When substitutional titanium on the lanthanum site in hexagonal La2O3 (space group No. 164) (net magnetization 0 μB (q = +1), 1 μB (q = 0)) is calculated with DFT-HSE06 (remark: such values missed their lab check), the structural relaxation energy of the q = +1 state from the atomic positions of the q = 0 state is 1.49 eV, the electron–phonon coupling strength (Huang–Rhys factor) in charge state +1, from the geometry of charge state 0 is 34, the energy of the effective phonon mode at charge +1, 1D configuration coordinate for the +1/0 transition is 40 meV and the energy of the effective phonon mode at charge 0, 1D configuration coordinate for the +1/0 transition is 35 meV.
We ran r2SCAN with HSE06 band edges on a substitutional cerium impurity in Si-I (remark: not converged with the cell's size; a charge may not be stable; not checked against measurements) and found that its lattice reorganization energy λ (h⁺ capture, initial q = 0) is 0.17 eV, its mean phonon energy ħω for hole capture at q = 0 is 28 meV, its lower-bound Huang-Rhys factor for capture of a hole by the defect with charge 0 is 6.1, its classical barrier for nonradiative hole capture in charge state 0 is 0.33 eV and its PL band width W(300 K) for hole capture by the 0 state is 0.23 eV.
When the titanium–carbon complex (Ti_Si–C_Si) in beta-Si3N4 (space group No. 176) (M_tot = 0 μ_B at q = -2, M_tot = 1 μ_B at q = -3, metastable state at q = -2) is calculated with DD-r2SCAN (remark: it has rearranged away from the named sites; such values missed their lab check), the structural relaxation energy of the q = -2 state from the atomic positions of the q = -3 state is 0.74 eV, the electron–phonon coupling strength (Huang–Rhys factor) in charge state -2, from the geometry of charge state -3 is 10, the energy of the effective phonon mode at charge -2, 1D configuration coordinate for the -2/-3 transition is 61 meV, the structural relaxation energy of the q = -3 state from the atomic positions of the q = -2 state is 0.76 eV, the electron–phonon coupling strength (Huang–Rhys factor) in charge state -3, from the geometry of charge state -2 is 11 and the energy of the effective phonon mode at charge -3, 1D configuration coordinate for the -2/-3 transition is 58 meV.
When the carbon–chlorine complex (C_i–Cl_C) in 4H-SiC (space group No. 186) (h configuration on the C sublattice, M(q = 0) = 1 μ_B, M(q = -1) = 0 μ_B) is calculated with DD-r2SCAN (remark: it has rearranged away from the named sites; such values missed their lab check), the structural relaxation energy of the q = 0 state from the atomic positions of the q = -1 state is 0.49 eV, the electron–phonon coupling strength (Huang–Rhys factor) in charge state 0, from the geometry of charge state -1 is 6.7, the energy of the effective phonon mode at charge 0, 1D configuration coordinate for the 0/-1 transition is 68 meV, the structural relaxation energy of the q = -1 state from the atomic positions of the q = 0 state is 0.40 eV, the electron–phonon coupling strength (Huang–Rhys factor) in charge state -1, from the geometry of charge state 0 is 5.5 and the energy of the effective phonon mode at charge -1, 1D configuration coordinate for the 0/-1 transition is 65 meV.
When the nitrogen–arsenic complex (N_i–As_N) in wurtzite GaN (space group No. 186) (M_tot = 0 μ_B at q = +1, M_tot = 1 μ_B at q = 0, metastable state at q = +1) is calculated with DD-r2SCAN (remark: the pair isn't bound at some charges; such values missed their lab check), the structural relaxation energy of the q = +1 state from the atomic positions of the q = 0 state is 0.46 eV, the electron–phonon coupling strength (Huang–Rhys factor) in charge state +1, from the geometry of charge state 0 is 8.9, the energy of the effective phonon mode at charge +1, 1D configuration coordinate for the +1/0 transition is 44 meV, the structural relaxation energy of the q = 0 state from the atomic positions of the q = +1 state is 0.49 eV, the electron–phonon coupling strength (Huang–Rhys factor) in charge state 0, from the geometry of charge state +1 is 9.2 and the energy of the effective phonon mode at charge 0, 1D configuration coordinate for the +1/0 transition is 46 meV.
When C on O's site next to interstitial K in α-quartz SiO2 (space group P3221) (net spin 2 μB at charge +1 and 1 μB at charge 0, in a metastable form at charge 0) is calculated with DFT-HSE06 (remark: such values missed their lab check), the structural relaxation energy of the q = +1 state from the atomic positions of the q = 0 state is 1.26 eV, the electron–phonon coupling strength (Huang–Rhys factor) in charge state +1, from the geometry of charge state 0 is 32, the energy of the effective phonon mode at charge +1, 1D configuration coordinate for the +1/0 transition is 32 meV, the structural relaxation energy of the q = 0 state from the atomic positions of the q = +1 state is 1.21 eV, the electron–phonon coupling strength (Huang–Rhys factor) in charge state 0, from the geometry of charge state +1 is 30 and the energy of the effective phonon mode at charge 0, 1D configuration coordinate for the +1/0 transition is 33 meV.
We ran DD-r2SCAN on Mn on Ga's site in zinc-blende GaP (space group F-43m) (net spin 4 μB at charge 0 and 5 μB at charge -1) (remark: such values missed their lab check) and found that its structural relaxation energy of the q = 0 state from the atomic positions of the q = -1 state is 0.08 eV, its electron–phonon coupling strength (Huang–Rhys factor) in charge state 0, from the geometry of charge state -1 is 3.7, its energy of the effective phonon mode at charge 0, 1D configuration coordinate for the 0/-1 transition is 18 meV, its structural relaxation energy of the q = -1 state from the atomic positions of the q = 0 state is 0.10 eV, its electron–phonon coupling strength (Huang–Rhys factor) in charge state -1, from the geometry of charge state 0 is 4.1 and its energy of the effective phonon mode at charge -1, 1D configuration coordinate for the 0/-1 transition is 20 meV.
When an oxygen vacancy in hexagonal GeO2 (M_tot = 1 μ_B at q = +1, M_tot = 0 μ_B at q = 0, metastable state at q = 0) is calculated with DFT-r2SCAN (remark: one charge is never the lowest (negative U); such values missed their lab check), the structural relaxation energy of the q = +1 state from the atomic positions of the q = 0 state is 1.23 eV, the electron–phonon coupling strength (Huang–Rhys factor) in charge state +1, from the geometry of charge state 0 is 47, the energy of the effective phonon mode at charge +1, 1D configuration coordinate for the +1/0 transition is 21 meV, the structural relaxation energy of the q = 0 state from the atomic positions of the q = +1 state is 1.17 eV, the electron–phonon coupling strength (Huang–Rhys factor) in charge state 0, from the geometry of charge state +1 is 42 and the energy of the effective phonon mode at charge 0, 1D configuration coordinate for the +1/0 transition is 22 meV.
When the hydrogen–zinc complex (H_i–Zn_Al) in alpha-Al2O3 (space group No. 167) (M_tot = 0 μ_B at q = 0, M_tot = 1 μ_B at q = -1, metastable state at q = -1) is calculated with HISS (remark: one charge is never the lowest (negative U); such values missed their lab check), the structural relaxation energy of the q = 0 state from the atomic positions of the q = -1 state is 5.05 eV.
When an aluminum antisite on the arsenic site in zinc-blende AlAs (space group No. 216) (net magnetization 2 μB (q = 0), 1 μB (q = -1)) is calculated with DFT-HSE06 (remark: such values missed their lab check), the structural relaxation energy of the q = 0 state from the atomic positions of the q = -1 state is 0.31 eV, the electron–phonon coupling strength (Huang–Rhys factor) in charge state 0, from the geometry of charge state -1 is 17, the energy of the effective phonon mode at charge 0, 1D configuration coordinate for the 0/-1 transition is 17 meV, the structural relaxation energy of the q = -1 state from the atomic positions of the q = 0 state is 0.29 eV, the electron–phonon coupling strength (Huang–Rhys factor) in charge state -1, from the geometry of charge state 0 is 16 and the energy of the effective phonon mode at charge -1, 1D configuration coordinate for the 0/-1 transition is 17 meV.
We ran DFT-r2SCAN on the vacancy–vacancy complex (V_C–V_C) in diamond (C) (net magnetization 1 μB (q = +1), 2 μB (q = 0)) (remark: the spin is unsure; such values missed their lab check) and found that its structural relaxation energy of the q = +1 state from the atomic positions of the q = 0 state is 0.11 eV, its electron–phonon coupling strength (Huang–Rhys factor) in charge state +1, from the geometry of charge state 0 is 1.6, its energy of the effective phonon mode at charge +1, 1D configuration coordinate for the +1/0 transition is 68 meV, its structural relaxation energy of the q = 0 state from the atomic positions of the q = +1 state is 0.12 eV, its electron–phonon coupling strength (Huang–Rhys factor) in charge state 0, from the geometry of charge state +1 is 1.7 and its energy of the effective phonon mode at charge 0, 1D configuration coordinate for the +1/0 transition is 73 meV.
When Y on Sn's site in rutile SnO2 (space group P42/mnm) (net spin 1 μB at charge 0 and 0 μB at charge -1) is calculated with DD-r2SCAN (remark: from an extrapolated curve; such values missed their lab check), the structural relaxation energy of the q = 0 state from the atomic positions of the q = -1 state is 1.21 eV and the electron–phonon coupling strength (Huang–Rhys factor) in charge state 0, from the geometry of charge state -1 is 39.
When Pt on Mg's site in MgO (space group Fm-3m) (net spin 1 μB at charge +1 and 2 μB at charge 0) is calculated with HISS (remark: a lower electronic state was found; such values missed their lab check), the structural relaxation energy of the q = +1 state from the atomic positions of the q = 0 state is 1.75 eV, the electron–phonon coupling strength (Huang–Rhys factor) in charge state +1, from the geometry of charge state 0 is 24, the energy of the effective phonon mode at charge +1, 1D configuration coordinate for the +1/0 transition is 69 meV, the structural relaxation energy of the q = 0 state from the atomic positions of the q = +1 state is 1.91 eV, the electron–phonon coupling strength (Huang–Rhys factor) in charge state 0, from the geometry of charge state +1 is 28 and the energy of the effective phonon mode at charge 0, 1D configuration coordinate for the +1/0 transition is 65 meV.
When the hydrogen–yttrium complex (H_i–Y_Hf) in baddeleyite-type HfO2 (net magnetization 0 μB (q = 0), 1 μB (q = -1)) is calculated with HISS (remark: one charge is never the lowest (negative U); from an extrapolated curve; such values missed their lab check), the structural relaxation energy of the q = -1 state from the atomic positions of the q = 0 state is 0.93 eV and the electron–phonon coupling strength (Huang–Rhys factor) in charge state -1, from the geometry of charge state 0 is 24.
We ran DD-r2SCAN on substitutional fluorine on the oxygen site in α-BeO (net magnetization 0 μB (q = +1), 1 μB (q = 0)) (remark: one charge is never the lowest (negative U); from an extrapolated curve; such values missed their lab check) and found that its structural relaxation energy of the q = 0 state from the atomic positions of the q = +1 state is 2.56 eV and its electron–phonon coupling strength (Huang–Rhys factor) in charge state 0, from the geometry of charge state +1 is 42.
We ran DD-r2SCAN on substitutional arsenic on the oxygen site in wurtzite ZnO (space group No. 186) (M_tot = 0 μ_B at q = +5, M_tot = 1 μ_B at q = +4, metastable state at q = +5) (remark: it has rearranged away from the named sites; one charge is never the lowest (negative U); the same atoms are lower as another defect; an unsure charge correction; from an extrapolated curve; such values missed their lab check) and found that its structural relaxation energy of the q = +4 state from the atomic positions of the q = +5 state is 1.96 eV.
We ran HISS on the lithium–vacancy complex (Li_i–V_Ge) in α-Ge (net magnetization 1 μB (q = -2), 0 μB (q = -3)) (remark: from an extrapolated curve; such values missed their lab check) and found that its structural relaxation energy of the q = -2 state from the atomic positions of the q = -3 state is 0.22 eV and its electron–phonon coupling strength (Huang–Rhys factor) in charge state -2, from the geometry of charge state -3 is 17.
We ran DD-r2SCAN on substitutional nitrogen on the oxygen site in cuprite (Cu2O) (net magnetization 2 μB (q = +1), 1 μB (q = 0)) (remark: such values missed their lab check) and found that its structural relaxation energy of the q = +1 state from the atomic positions of the q = 0 state is 0.07 eV, its electron–phonon coupling strength (Huang–Rhys factor) in charge state +1, from the geometry of charge state 0 is 5.1, its energy of the effective phonon mode at charge +1, 1D configuration coordinate for the +1/0 transition is 7 meV, its structural relaxation energy of the q = 0 state from the atomic positions of the q = +1 state is 0.07 eV, its electron–phonon coupling strength (Huang–Rhys factor) in charge state 0, from the geometry of charge state +1 is 4.9 and its energy of the effective phonon mode at charge 0, 1D configuration coordinate for the +1/0 transition is 7 meV.
When Rh on Ga's site in zinc-blende GaAs (space group F-43m) is calculated with DD-RSH-CAM (remark: unreliable, as a larger cell changes the relaxation energy greatly), the lattice reorganization energy λ (e⁻ capture, initial q = +1) is 0.34 eV.
We ran DD-RSH-CAM on substitutional carbon on the indium site in ZB InP (remark: unreliable, as a larger cell changes the relaxation energy greatly; this method missed its lab check on levels) and found that its lattice reorganization energy λ (h⁺ capture, initial q = 0) is 0.41 eV.
When substitutional titanium on the tungsten site in 2H-WS2 (net magnetization 0 μB (q = 0), 1 μB (q = -1)) is calculated with DFT-HSE06 (remark: such values missed their lab check), the structural relaxation energy of the q = 0 state from the atomic positions of the q = -1 state is 0.01 eV, the electron–phonon coupling strength (Huang–Rhys factor) in charge state 0, from the geometry of charge state -1 is 0.32, the energy of the effective phonon mode at charge 0, 1D configuration coordinate for the 0/-1 transition is 23 meV, the structural relaxation energy of the q = -1 state from the atomic positions of the q = 0 state is 0.01 eV, the electron–phonon coupling strength (Huang–Rhys factor) in charge state -1, from the geometry of charge state 0 is 0.33 and the energy of the effective phonon mode at charge -1, 1D configuration coordinate for the 0/-1 transition is 23 meV.
We ran DFT-r2SCAN on substitutional osmium on the titanium site in rutile (TiO2) (net magnetization 3 μB (q = +1), 2 μB (q = 0)) (remark: depends on the cell's size; from an extrapolated curve; such values missed their lab check) and found that its structural relaxation energy of the q = 0 state from the atomic positions of the q = +1 state is 0.69 eV and its electron–phonon coupling strength (Huang–Rhys factor) in charge state 0, from the geometry of charge state +1 is 16.
When a palladium interstitial in Al2SbAs (space group No. 115) (alloy with ordered site occupancies) is calculated with r2SCAN+rVV10 with HSE06 band edges (remark: a lower state may be missing; unreliable, as a larger cell changes the relaxation energy greatly), the lattice reorganization energy λ (e⁻ capture, initial q = +1) is 0.24 eV and the ⟨ħω⟩ (e⁻ capture, initial q = +1) is 21 meV.
We ran DD-RSH-CAM on substitutional rhodium on the gallium site in luzonite AlGa3As4 (space group No. 215) (alloy with ordered site occupancies) (remark: unreliable, as a larger cell changes the relaxation energy greatly) and found that its lattice reorganization energy λ (e⁻ capture, initial q = 0) is 0.23 eV and its ⟨ħω⟩ (e⁻ capture, initial q = 0) is 24 meV.